DFT results

Calculations on a film with its surfaces parallel to the (100) planes of HfRhSi (roughly 13 Å in thickness, outermost Hf sites occupied by Nb) with PBEsol yield a ⟨dNN⟩ of 2.488 Å, a thickness d from the bottommost to the topmost atom of 12.00 Å and a distance from a substituted site to the nearest host atom in the film of 2.503 Å.
With PET-OMAD-S (machine-learned potential), we obtain for the (001) surface of MgRh4Ge6 in I-42m (4.5 Å film) an E_surf of 1.44 J/m².
Calculations on the In6GaSn2 (100) surface in C2/m (12.4 Å thick film) with BEEF-vdW yield a WF of 4.23 eV.
With r2SCAN+D4, we obtain for a sheet of CuF3 in C2/m (1 layer) an E_vac − E_CBM of 8.40 eV.
With r2SCAN+D3(BJ), we obtain for LuClBr2 in C2/m a mh* (harmonic average over directions) of 1.316 m_0, a GH of 6.17 GPa, a Hill-averaged Young's modulus of 15.88 GPa and a Poisson's ratio (Voigt–Reuss–Hill average) of 0.288.
Calculations on the (110) surface of Ru2NiAl2 in I4mm (8.3 Å film) with HSE12 yield a density of states within about 0.2 eV of the Fermi energy of 0.305 states/eV per atom.
Calculations on RhAuSn2 in P-3m1 with LDA yield a density of states within about 0.2 eV of the Fermi energy of 0.449 states/eV per atom and an average Fermi velocity of 8.038 10⁵ m/s.
Calculations on substitutional Zn on the Ge site (Zn_Ge) in Mn3GeC in Pm-3m (1 out of 7) with r2SCAN (remark: doubtful) yield a substitution energy E_sub of -0.35 eV.
With HSE06, we obtain for a neutral Nb antisite on the Mo site (Nb_Mo) (next to 6 Nb and 2 Ti) in TiNb5Mo6 in Immm (24 atoms/cell) a density of states within about 0.4 eV of the Fermi energy of 0.780 states/eV per atom.
With LDA, we obtain for Ni31Si12 in P321 a density of states within about 0.4 eV of the Fermi energy of 0.694 states/eV per atom.
With HSE06, we obtain for a film with its surfaces parallel to the (001) planes of CdSn4Se5 (film thickness ~15 Å, {100}-oriented with respect to the parent cubic axes, Te in place of the outermost Se) a calculated band gap of 0.00 eV.
With HSE06, we obtain for substitutional Fe on the Cr site (Fe_Cr) in CrPt7 in Fm-3m (1 out of 4) a density of states within about 0.4 eV of the Fermi energy of 0.702 states/eV per atom, a spin polarization P close to the Fermi level of -8.78 %, a net spin magnetization integrated over the cell of 25.73 μB and a maximum site-projected spin moment of 3.875 μB.
Calculations on substitutional Ta on the Mg site (Ta_Mg) in alpha-Mg2C3 (1 out of 16) with HSE06 (remark: doubtful: a hybrid seldom loses a moment, so this one has probably kept a false state from its start) yield a calculated width of the largest electronic gap close to EF of 0.549 eV, a calculated HOMO-LUMO energy gap ΔEHL of 0.000 eV, a net spin magnetization integrated over the cell of 0.000 μB and a maximum site-projected spin moment of 0.000 μB.
Calculations on substitutional Hf on the Ta site (Hf_Ta) in ordered Ta0.5Nb0.5W3 in P4/mmm (1 out of 4) with r2SCAN yield a density of states within about 0.4 eV of the Fermi energy of 0.414 states/eV per atom.
With r2SCAN, we obtain for Sc4AsP2Se in P4/mmm a volume of 19.5 Å³/atom.
With r2SCAN, we obtain for In2AlPSb2 in Pm a median energy of optical excitations of 3.672 eV.
Calculations on Zr4NbGa3 in I4/mcm with OFR2 yield a density of states within about 0.4 eV of the Fermi energy of 0.962 states/eV per atom.
Calculations on a neutral Ni self-interstitial (Ni_i) in Zr3Ti4NiSi8 in Pm (32 atoms per supercell, pure elements as reference) with SCAN+rVV10 (remark: doubtful: it includes the strain energy of another functional's geometry) yield an E_form of -0.76 eV.
With MS1, we obtain for the low-temperature orthorhombic NaCN (001) surface in Pmmn (4.9 Å thick film) an E_vac − E_CBM of 1.86 eV.
Calculations on the Y6Al2N (111) surface in Fm-3m (16.4 Å thick film) with HSE06 (remark: doubtful: it includes the strain energy of another functional's geometry) yield an E_surf of 1.05 J/m².
Calculations on the RuCo2Ni (11-20) surface in R3m (6.3 Å thick film) with HSE06 yield a calculated band gap of 0.00 eV.
With r2SCAN+D3(BJ)-ATM, we obtain for the ZrPtGe (010) surface in Pnma (7.9 Å thick film) a density of states within about 0.2 eV of the Fermi energy of 0.628 states/eV per atom.
With r2SCAN, we obtain for substitutional Sn on the P site (Sn_P) in LaPO4 in P6_222 (1 out of 6) a net spin magnetization integrated over the cell of 1 μB and a maximum site-projected spin moment of 0.103 μB.
With HSE06, we obtain for the TaSiC2 (010) surface in Cm (8.1 Å thick film) (remark: doubtful: it includes the strain energy of another functional's geometry) an E_surf of 2.04 J/m².